First-principles data

PBEsol on rescaled r2SCAN geometries run on W (Im-3m), free-standing 0.43 nm diameter [110] nanowire, 4 atoms per repeat (remark: this method missed its lab check on elements' work functions) finished: Φ = 3.80 eV
r2SCAN run on am-InGaZnO₄, O atom (bonded to 2 In and 2 Ga; 2.72 Å from the defect) at an O vacancy (charge +2; the missing O was bonded to 3 In and 1 Zn; nearest metals In at 2.2 Å, In at 2.4 Å, Zn at 2.5 Å, In at 2.5 Å and Zn at 3.1 Å) (remark: not checked against measurements; a learned potential made the glass; without the cell's charged background, about 0.2 eV higher per unit of positive charge; with the core hole its sign may differ) finished: ΔEB(O 1s, initial state) with respect to the pristine-film O average = 0.60 eV, initial-state O 1s core-level shift (CLS) from the same atom's binding energy in the pristine structure = 0.63 eV
PBEsol on rescaled r2SCAN geometries (VASP) run on cubic silicon carbide (SiC) (F4̄3m), Si-site Ga at the (111) ISF, charge state -1 (remark: not checked against measurements; uncertain by about 0.01 eV from the potential step across the fault) finished: dopant segregation energy at the site closest to the fault plane, taken from the side of the polar fault with the lower dopant energy, negative values meaning segregation is favored = 0.082 eV, dopant segregation energy at the most favorable site near the fault, taken from the side of the polar fault with the lower dopant energy, negative values meaning segregation is favored = -0.028 eV
transition-state theory on r2SCAN+rVV10 run on a-SiN:H ([H] = 20 at.%, cell composition Si₄₄N₆₂H₂₆), reaction Si-N + H2 → Si-H + H-N of one molecule with one Si-N bond, one representative bond, d(Si–N) = 1.71 Å, forming ∠Si–N–Si = 111° and 131°, attacked Si bound to 4 N, leaving N to 3 Si (remark: not checked against measurements; the glass is a bond-switching model; other bonds change too; the highest of 2 saddles; the attacked bond doesn't fully break; no tunnelling or back reaction) finished: decadic logarithm of the kinetic prefactor in s⁻¹ with the zero-point vibrational term at 900 °C = 11.7
r2SCAN+rVV10 run on polar Pca2₁ phase of ZrO₂ with 12.5 cat.% Lu and 12.5 cat.% Nb, stress-free, single Zr₂₄Lu₄Nb₄O₆₄ special quasirandom structure, collective polarization reversal through the nonpolar tetragonal intermediate finished: transition-state cell volume normalized per cation site = 34.07 Å³, calculated band gap Eg (at the transition state) = 3.5 eV
transition-state theory on rev-vdW-DF2//r2SCAN+rVV10 run on α-cristobalite SiO2(101) with 4.9 single silanols per nm², reaction O-H* + SiCl4 → O-SiCl3* + HCl (first ligand exchange), 1.63 nm² cell (remark: r2SCAN+rVV10 missed its lab check on barriers) finished: lg(r/s⁻¹) per free surface site, gas → TS, 1 Torr, 100 °C = -6.9, lg(r/s⁻¹) per free surface site, gas → TS, 1 Torr, 200 °C = -5.3, lg(r/s⁻¹) per free surface site, gas → TS, 1 Torr, 300 °C = -4.2, lg(r/s⁻¹) per free surface site, gas → TS, 1 Torr, 400 °C = -3.5, log10(k/s⁻¹) from the adsorbed state at 100 °C = 0.0, log10(k/s⁻¹) from the adsorbed state at 200 °C = 2.4
r2SCAN on r2SCAN+rVV10 geometries run on amorphous Si₅₂N₅₆H₁₆ (a model of Si-rich SiN:H at 13 at.% H concentration), reaction Si-Si + H2O → Si-OH + H-Si of one molecule with one Si-Si bond, at one 2.26 Å bond selected for low transition-state energy, attacked Si coordinated by 3 N and 1 Si, leaving Si by 3 N and 1 Si, its other bonds at 96°, 109° and 122° to the breaking bond (remark: the same calculation in r2SCAN+rVV10 missed its lab check on reaction energies; the glass is a bond-switching model) finished: reaction energy ΔE referenced to the isolated molecule and the bare glass, negative if favorable = -1.11 eV
PBEsol ΔSCF on r2SCAN+rVV10 geometries run on am-Al₂O₃ with a surface OH concentration of 7.2 per nm², N atom (bonded to H and 2 C) of intact adsorbed imidazole, coverage 0.90 × 10¹⁴ cm⁻² (remark: one small patch, and a learned potential made the glass; the surface is metastable, as it has a lower form) finished: binding energy Eb of the nitrogen 1s level with respect to the vacuum level of the surface without adsorbates (calibrated to one measured line) = 407.38 eV
r2SCAN-D4//ωB97X-D3(BJ) run on gas-phase dissociation Si(tBu)F3 → SiF3 + tBu (remark: not checked against measurements) finished: D_0 = 3.53 eV
PBEsol run on single Rh atom adsorbed on a pseudomorphic Ir single layer on Rh(111) (remark: the added element's arrangement is assumed) finished: distance to the closest Ir atom at the energetically most favorable site = 2.48 Å, zad − z_top(clean) at the lowest-energy site = 1.97 Å, q_Bader at the most stable adsorption site = 0.10 e, adatom local spin magnetic moment, magnitude, by Hirshfeld analysis at the energetically most favorable site = 0.00 μB, ΔE(hcp − fcc) = 0.014 eV
HSE06 run on monoclinic ordered Hf₀.₅Zr₀.₅O₂ (Pc), C_O, polar orthorhombic phase, Hf and Zr in alternate (001) planes, charge -1, spin 1/2, on the O site with 2 Hf and 2 Zr at a mean 2.19 Å, about C1 symmetry, nucleus: O with 2 Hf at 2.13 to 2.23 Å and 2 Zr at 2.17 to 2.28 Å, 2.55 Å from the atom with the most spin (remark: this charge is never the stable one) finished: p-orbital spin population in the atom's PAW sphere = 0.039 electrons
HSE06 run on an adatom of Cu on free-standing monolayer 2H-MoTe2 (remark: the same atoms are lower as another defect; not checked against measurements) finished: binding energy of the free neutral atom to the sheet (positive if bound) = 1.05 eV
r2SCAN + Landauer transport run on Σ3 (110) twist grain boundary in fcc Al (remark: this method missed its lab check) finished: area-normalized resistance = 0.406 fΩ m², electron reflection coefficient R (mean) = 35.6 %, Landauer conductance per unit area = 0.8787 ×10¹⁵ S/m²
PBEsol run on (1̄11) facet of monoclinic HfO₂ hydroxylated to 2.3 terminal and 2.3 bridging OH sites per nm², band of the O-H stretch of hydrogen-bonded OH bonded to two Hf (the highest in wavenumber of 3 such; one mode per cell) at the reacting site after the step (O)2HfCl2* + H2O → (O)2HfCl(OH)* + HCl (earlier: HfCl4 binds at O-H and loses Cl as HCl, then the grafted group loses Cl as HCl to another O-H), 1.3 nm² supercell (remark: such values missed their lab check in r2SCAN+rVV10; the product may have lower forms) finished: band position (harmonic approximation) = 3180 cm^-1
PBE0-D3(BJ)//ωB97X-D3(BJ) run on gas-phase dissociation SiMe3(iBu) → SiMe2(iBu) + CH3 (remark: not checked against measurements) finished: D_0 = 3.75 eV
optB88-vdW//rev-vdW-DF2 run on NO* on Co/Si-terminated CoSi₂(110), 1.21 nm² surface supercell (remark: not checked against measurements) finished: coverage-averaged adsorption energy at 0.8/nm², per adsorbate, negative when stable = -2.15 eV, coverage-averaged adsorption energy at 3.3/nm², per adsorbate, negative when stable = -2.15 eV, coverage-averaged adsorption energy at 4.9/nm², per adsorbate, negative when stable = -2.11 eV, coverage-averaged adsorption energy at 6.6/nm², per adsorbate, negative when stable = -2.12 eV, coverage-averaged adsorption energy at 8.2/nm², per adsorbate, negative when stable = -2.10 eV, coverage-averaged adsorption energy at 9.9/nm², per adsorbate, negative when stable = -2.07 eV
RPBE run on Mn substituting for Ni at the Σ3 (112)[11̄0] symmetric tilt grain boundary in NiAl with the CsCl structure, area per solute atom of 0.80 nm² (remark: not checked against measurements) finished: energy change on moving the solute from a substitutional site in bulk NiAl to the most stable segregation site = -0.25 eV
PBEsol run on polar orthorhombic (space group No. 29) Hf₀.₅Zr₀.₅O₂ co-substituted with Y (6.25% of cation sites) and Ce (3.12% of cation sites) plus compensating O-site vacancies (1.56% of O sites), 0 GPa, Zr₁₅Hf₁₄Y₂CeO₆₃ quasirandom supercell, single configuration, single domain, 1-axis on the long axis, 3-axis on the polarization vector as defined from cubic fluorite (remark: not checked against measurements) finished: stiffness tensor element c11 = 354 GPa, stiffness tensor element c22 = 369 GPa, stiffness tensor element c33 = 366 GPa, stiffness tensor element c23 = 126 GPa, stiffness tensor element c13 = 118 GPa, stiffness tensor element c12 = 145 GPa
RPBE run on sulfur substituted for scandium at the coincidence-site-lattice (CSL) interface of Al₃Sc(111) and Ru(0001), areal solute density 1/0.87 nm⁻², commensurate 3:13 surface cells, θ = 16.1°, ε(Ru) = 2.7%, 2.7% (remark: the same calculation in r2SCAN missed its lab check; an idealized interface, with no sites tried inside the Ru; the conductor would break within itself first) finished: ΔW_sep per solute atom (Rice-Wang), solute on the Ru fracture surface, negative for embrittlement = -1.42 eV
scalar-relativistic ωB97M-V run on an isolated pair of neutral N and La atoms, lowest electronic state found, classical scattering by the repulsive part of the potential, by centre-of-mass energy (remark: not checked against measurements) finished: cross section for momentum transfer at an energy of 100 eV = 2.97 Å², cross section for momentum transfer at an energy of 300 eV = 1.81 Å², cross section for momentum transfer at an energy of 1000 eV = 0.869 Å², cross section for momentum transfer at an energy of 3000 eV = 0.393 Å²
HSE06-D3(BJ)//r2SCAN+rVV10 run on GaF₃(011̄2) (5-fold-coordinated site), reaction Ga* + F* + HCOOH(g) → Ga(HCOO)* + HF(g) at a top Ga atom (originally bonded to 5 F), surface unit cell of 2.01 nm² (remark: not checked against measurements) finished: ΔE of ligand uptake = -1.06 eV
rev-vdW-DF2 run on an adatom of Ti on free-standing monolayer 2H-WS2 (remark: the same atoms are lower as another defect; not checked against measurements) finished: formation energy of the neutral defect relative to hcp Ti = 3.18 eV
B2GP-PLYP-D3(BJ)//ωB97X-D3(BJ) run on gaseous GeH2(NMe2)2, name: bis(dimethylamino)germane (remark: not checked against measurements) finished: ionisation energy (vertical) = 8.10 eV, AIE = 7.40 eV
PBEsol run on (Gd, Ta) co-doped anatase TiO₂ (1 Gd_Ti + 1 Ta_Ti in 8 f.u.), most stable arrangement identified, P1 cell fully relaxed at 0 GPa, ideal anatase axis convention with a ≤ b (remark: the same calculation in PBEsol on the r2SCAN+rVV10 structure missed its lab check) finished: optical dielectric constant along the a axis = 6.12, ε∞ (E ∥ b) = 5.92, optical dielectric constant along the c axis = 5.44
r2SCAN+rVV10 run on Ru (0001), bare, reaction SiMe3(NEt2) → C7H18NSi* + H* (by C-H scission; SiMe3(NEt2) = (diethylamino)trimethylsilane), 1.01 nm² surface unit cell (remark: this method missed its lab check on barriers) finished: activation barrier relative to the adsorbed state = 0.35 eV, ΔETS (vs. separated reactants) = -1.00 eV
r2SCAN + SOC run on hexagonal Ni2 Sb1 Te2 (P6₃/mmc), r2SCAN-optimized geometry (remark: without dispersion, so weakly bound layers or chains may lie too far apart) finished: ballistic-limit conductance per cross-sectional area, current crossing the (0001) plane = 0.160 ×10¹⁵ S/m², ballistic-limit conductance per cross-sectional area, current crossing the (101̄0) plane = 0.388 ×10¹⁵ S/m², ballistic-limit conductance per cross-sectional area, current crossing the (112̄0) plane = 0.389 ×10¹⁵ S/m², ballistic-limit conductance per cross-sectional area, current crossing the (101̄1) plane = 0.383 ×10¹⁵ S/m²
transition-state theory with Eckart tunneling on ωB97M-V//ωB97X-D3(BJ) run on gas-phase reaction C6H5NH2 + cyclo[OSiH2OSiH2OSiH2OSiH2] → C6H5NHSiH2OSiH2OSiH2OSiH2OH, second reactant: a molecular model of a siloxane ring of four Si; surface modeled: silica (remark: not checked against measurements) finished: log₁₀[k∞(100 °C)/(cm³ molec⁻¹ s⁻¹)] = -33.3, log₁₀[k∞(200 °C)/(cm³ molec⁻¹ s⁻¹)] = -29.7, log₁₀[k∞(300 °C)/(cm³ molec⁻¹ s⁻¹)] = -27.3, log₁₀[k∞(400 °C)/(cm³ molec⁻¹ s⁻¹)] = -25.6
r2SCAN+rVV10 run on TaCl₅ at the θ-TaN(0001) surface, fully NH-terminated on the next N sites, molecular adsorption, coverage 1.12 nm⁻² (remark: an idealized termination) finished: q_ads (Bader, net) = -0.35 e, adsorbate-induced work function change = 1.08 eV
RPBE at r2SCAN's lattice run on diamond cubic Si (Fd-3m), interstitial N next to interstitial O, charge +1, Cs symmetry, local vibrational mode: the 3rd highest of 6 finished: harmonic mode frequency ω (64-site supercell, Brillouin zone sampled at one point) = 691 cm^-1
r2SCAN run on amorphous Ga2O3, Ga atom (bonded to 4 O at 1.81 to 1.90 Å), defect-free, quenched sample 2 (remark: such values missed their lab check; a learned potential made the glass) finished: ⁷¹Ga quadrupolar coupling constant C_Q = 26.8 MHz, EFG tensor asymmetry = 0.20
rev-vdW-DF2 run on clean (100) facet of TiN, ordered monolayer of the thiol C11H24OS (R-SH → RS* + ½ H2, R = 11-hydroxyundecyl) (remark: not checked against measurements; a small difference, which magnifies errors) finished: ΔE per added molecule (3.20 → 3.74 molecules/nm², ΔE < 0 favorable) = -1.9 eV, ΔE per added molecule (3.74 → 4.48 molecules/nm², ΔE < 0 favorable) = -2.5 eV
HSE06 ΔSCF run on amorphous SiO₂ on an amorphous InGaZnO₄ substrate, Si atom (bonded to 1 H at 1.53 Å and 3 O at 1.60 to 1.61 Å; bonded to the added H; 1.2 Å into the amorphous SiO2 from the interface) at an O vacancy with added H (charge +1; 0.4 Å into the amorphous SiO2 from the interface) in a stack (remark: atoms' shifts narrowly missed their lab check; one small model of the interface; the frozen core made Si's shifts 12% too large in test molecules) finished: XPS binding-energy shift of Si 2p from the same atom's defect-free value = 0.41 eV